CuCd$_{2}$NpO$_{6}$ (C2/m), 237Np nuclear gamma resonance (NGR) spectrum / r2SCAN meta-GGA / Np Mössbauer shift δ (w.r.t. NpAl$_{2}$): -59 mm/s
Hg$_{2}$Zn$_{2}$O$_{2}$(SeO$_{4}$)$_{2}$·H$_{2}$O (Pbcm) / HSE06 hybrid DFT / computed lowest direct bandgap: 3.50 eV / computed SOC-corrected band gap: 3.33 eV / computed minimum direct band gap with spin-orbit coupling: 3.48 eV
Sr$_{6}$Bi$_{2}$SbP (P2$_{1}$/c) / r²SCAN+rVV10 / average electron effective mass: 0.17 m_e
CaLaTi$_{2}$O$_{6}$ (P2) / r²SCAN+U / mean atomic volume: 11.9 A^3/atom
C$_{18}$H$_{24}$CuN$_{6}$O$_{10}$ (P-1) / r²SCAN+rVV10 / conduction-band density-of-states effective mass: 16 m_e / conduction band effective density of states N$_{c}$ at 300 K: 1.6e+21 cm⁻³ / E(next same-spin CB) − E(lowest CB): 1.36 eV / spin splitting between the conduction band edges: 1.36 eV / m$_{h}$* (DOS): 11 m_e / hole effective density of states (Nv) at 300 K: 8.7e+20 cm⁻³
ScCr$_{2}$Te$_{4}$ (C2/m) / r²SCAN+rVV10 / mean atomic volume: 26.2 A^3/atom
C$_{37}$H$_{18}$Cl$_{12}$O$_{6}$P$_{2}$ (R3) / r²SCAN+rVV10 / heat of formation: -0.20 eV atom⁻¹
Li$_{2}$ReO$_{3}$ (R-3c) / r2SCAN meta-GGA / closest Re–O contact distance: 2.03 Å / closest Li–O contact distance: 2.06 Å
Ag$_{4}$In$_{3}$ (I4/mmm) / r2SCAN meta-GGA / per-atom electron population of the occupied Ag(4d) states: 9.8 / normalized first moment of the occupied Ag 4d projected density of states about E$_{F}$: -5.20 eV / per-atom electron population of the occupied In(5s) states: 1.3 / normalized first moment of the occupied In 5s projected density of states about E$_{F}$: -5.42 eV / per-atom electron population of the occupied In(5p) states: 2.2 / normalized first moment of the occupied In 5p projected density of states about E$_{F}$: -3.52 eV
Au2InSn (Pmmn) / r2SCAN meta-GGA / mean atomic volume: 22.5 A^3/atom
KTl2VF6 (P21/c) / r²SCAN+U / net magnetization: 0.13 T
YThPt$_{6}$ (P4/mmm) / r2SCAN meta-GGA / heat of formation: -1.12 eV atom⁻¹